Simulation summary

According to HSE06, a neutral H interstitial in Ca2Ir3Si (space group R-3m) (24-atom cell, from the pure elements) (remark: doubtful: it includes the strain energy of another functional's geometry) has a formation energy of -0.20 eV.